Simulation summary

| formula | symmetry | case | method | remark | specific surface energy [J/m^2] | expt. |
|---|---|---|---|---|---|---|
| Ga2AlPAs2 | Imm2 | (010) surface, 5.9-Å-thick slab | PET-OMat-S (machine-learned potential) | - | 0.70 | - |
| PdCu3 | I4/mmm | (100) surface, 7.4 Å film | HSE06 | doubtful: it includes the strain energy of another functional's geometry | 1.41 | - |
| SrPt4Ga2 | P4_2/mnm | (001) surface, 10.0-Å-thick slab | MACE-MPA-0 (machine-learned potential) | - | 1.30 | - |
| WMoGe4 | Cmmm | (010) surface, 4.1 Å film | PBEsol | - | 1.70 | - |
| Ta6Zn7 | R-3m | (10-11) surface, 8.5-Å-thick slab | r2SCAN+SOC | doubtful: it includes the strain energy of another functional's geometry | 2.59 | - |
| B1 CrN | - | (001) surface, 4.1-Å-thick slab | CHGNet 0.3.0 (machine-learned potential) | not the ground state | 0.34 | - |
| Ti5Ru4Al | P4/mmm | (110) surface, 4.3 Å film | PBEsol | - | 2.38 | - |
| Mg2Ru2Sn | P4/mbm | (100) surface, 13.2 Å film | r2SCAN+SOC | doubtful: it includes the strain energy of another functional's geometry | 1.56 | - |
| KLiS | P6_3/mmc | (11-20) surface, 6.2-Å-thick slab | HSE06 | - | 0.50 | - |
| Ga4GeSb2Te | I-42m | (100) surface, 15.1-Å-thick slab | N12 | doubtful: it includes the strain energy of another functional's geometry | 0.67 | - |
| Cu8Sn | I4/mmm | (100) surface, 7.8-Å-thick slab | r2SCAN | - | 1.50 | - |
| Hf2GaN | P63/mmc | (10-10) surface, 5.5 Å film | PBEsol | - | 2.24 | - |
| 4H-Ag | - | (10-11) surface, 9.0-Å-thick slab | r2SCAN+D3(BJ) | - | 1.37 | Ag (Fm-3m): mean surface energy = 1.14 J/m² (crystal-vapor) |
| Ti6Bi2N | P-3m1 | (0001) surface, 19.2 Å film | PBEsol | - | 1.58 | - |
| Ca2RuH6 | Fm-3m | (111) surface, 12.3-Å-thick slab | r2SCAN | - | 0.60 | - |
| La2CoAg | P2_1/m | (010) surface, 6.7-Å-thick slab | PBEsol | - | 0.78 | - |
| CaCo2B2N | I4/mmm | (100) surface, 6.9-Å-thick slab | PET-OMat-S (machine-learned potential) | - | 1.86 | - |
| RhSbS | P2_13 | (001) surface, 6.0-Å-thick slab | PBEsol | - | 1.07 | - |
| ScSb | P63/mmc | (11-20) surface, 6.1 Å film | WC | doubtful: it includes the strain energy of another functional's geometry | 1.26 | - |
| BaSrMgPd | R3m | (11-20) surface, 4.6-Å-thick slab | r2SCAN | - | 0.38 | - |
| BaPb3 | R-3m | (0001) surface, 5.7 Å film | r2SCAN | - | 0.34 | - |
| Ti2PdSi2 | P4/mbm | (100) surface, 12.4-Å-thick slab | MS-B86bl | doubtful: it includes the strain energy of another functional's geometry | 2.12 | - |
| WTi2VC4 | R3m | (11-20) surface, 6.0-Å-thick slab | r2SCAN | - | 3.24 | - |
| ordered Cd0.75Hg0.25S0.5Se0.5 | R3m | (11-20) surface, 8.4-Å-thick slab | PET-MAD-S 1.6+D3(BJ) (machine-learned potential) | - | 0.45 | - |